DFT results

BaAgSi (Immm)
functional: r²SCAN
absorption of a small sphere in water (400 to 700 nm): 27 μm²/μm³
absorption of a small sphere in water (700 to 1350 nm): 6.1 μm²/μm³

MgTi2Ni2 (P4/mbm)
functional: r²SCAN
absorption of a small sphere in water (400 to 700 nm): 14 μm²/μm³
absorption of a small sphere in water (700 to 1350 nm): 4.9 μm²/μm³

CuAu2Zn (P4/mmm)
functional: r²SCAN
absorption of a small sphere in water (400 to 700 nm): 28 μm²/μm³
absorption of a small sphere in water (700 to 1350 nm): 0.64 μm²/μm³

Hf2FeRh (Fm-3m)
functional: r²SCAN
absorption of a small sphere in water (400 to 700 nm): 15 μm²/μm³
absorption of a small sphere in water (700 to 1350 nm): 5.9 μm²/μm³

Zr5PdIn4 (P4/mmm)
functional: r²SCAN
absorption of a small sphere in water (400 to 700 nm): 15 μm²/μm³
absorption of a small sphere in water (700 to 1350 nm): 6.8 μm²/μm³

Mg8Ir (I4/mmm)
functional: r²SCAN
absorption of a small sphere in water (400 to 700 nm): 12 μm²/μm³
absorption of a small sphere in water (700 to 1350 nm): 3.5 μm²/μm³

CaLaAuGe (F-43m)
functional: r²SCAN
absorption of a small sphere in water (400 to 700 nm): 17 μm²/μm³
absorption of a small sphere in water (700 to 1350 nm): 6.1 μm²/μm³

CoGe4 (P3121)
functional: r²SCAN
absorption of a small sphere in water (400 to 700 nm): 6.7 μm²/μm³
absorption of a small sphere in water (700 to 1350 nm): 2.0 μm²/μm³

Mg8NiRh2 (C2/m)
functional: r²SCAN
absorption of a small sphere in water (400 to 700 nm): 18 μm²/μm³
absorption of a small sphere in water (700 to 1350 nm): 5.7 μm²/μm³

TiVW2 (Immm)
functional: r²SCAN
absorption of a small sphere in water (400 to 700 nm): 12 μm²/μm³
absorption of a small sphere in water (700 to 1350 nm): 4.7 μm²/μm³

Sc2Ni2Cu (C2/c)
functional: r²SCAN
absorption of a small sphere in water (400 to 700 nm): 16 μm²/μm³
absorption of a small sphere in water (700 to 1350 nm): 5.2 μm²/μm³

Sr2Pt4Ge3Sb (P-4m2)
functional: r²SCAN
absorption of a small sphere in water (400 to 700 nm): 27 μm²/μm³
absorption of a small sphere in water (700 to 1350 nm): 5.2 μm²/μm³

Y2Ir4ZnSi3 (P-4m2)
functional: r²SCAN
absorption of a small sphere in water (400 to 700 nm): 16 μm²/μm³
absorption of a small sphere in water (700 to 1350 nm): 5.8 μm²/μm³

La2CoGa (Cmcm)
functional: r²SCAN
absorption of a small sphere in water (400 to 700 nm): 17 μm²/μm³
absorption of a small sphere in water (700 to 1350 nm): 4.7 μm²/μm³

EuTc2O8 (P-3m1)
functional: r2SCAN+rVV10
absorption of a small sphere in water (400 to 700 nm): 2.5 μm²/μm³
absorption of a small sphere in water (700 to 1350 nm): 5.2 μm²/μm³

Co2FeGe (P4/mmm)
functional: r²SCAN
absorption of a small sphere in water (400 to 700 nm): 12 μm²/μm³
absorption of a small sphere in water (700 to 1350 nm): 5.7 μm²/μm³

Ru2AlSi (Fm-3m)
functional: r²SCAN
absorption of a small sphere in water (400 to 700 nm): 10 μm²/μm³
absorption of a small sphere in water (700 to 1350 nm): 17 μm²/μm³

In4As3S (I-42m)
functional: r2SCAN+rVV10
absorption of a small sphere in water (400 to 700 nm): 4.5 μm²/μm³
absorption of a small sphere in water (700 to 1350 nm): 14 μm²/μm³

YPd4Sn12 (Im-3)
functional: r²SCAN
absorption of a small sphere in water (400 to 700 nm): 12 μm²/μm³
absorption of a small sphere in water (700 to 1350 nm): 3.3 μm²/μm³

SrMgIn4 (Immm)
functional: r²SCAN
absorption of a small sphere in water (400 to 700 nm): 10 μm²/μm³
absorption of a small sphere in water (700 to 1350 nm): 3.6 μm²/μm³

Ba2Pd4Ga3Ge (P-4m2)
functional: r²SCAN
absorption of a small sphere in water (400 to 700 nm): 33 μm²/μm³
absorption of a small sphere in water (700 to 1350 nm): 4.3 μm²/μm³

Hf3CuAl3Ge2 (P-62m)
functional: r²SCAN
absorption of a small sphere in water (400 to 700 nm): 10 μm²/μm³
absorption of a small sphere in water (700 to 1350 nm): 4.1 μm²/μm³

Ca3Mg2In3 (Immm)
functional: r²SCAN
absorption of a small sphere in water (400 to 700 nm): 16 μm²/μm³
absorption of a small sphere in water (700 to 1350 nm): 5.0 μm²/μm³

CaLa3Ni8 (R3m)
functional: r²SCAN
absorption of a small sphere in water (400 to 700 nm): 13 μm²/μm³
absorption of a small sphere in water (700 to 1350 nm): 4.2 μm²/μm³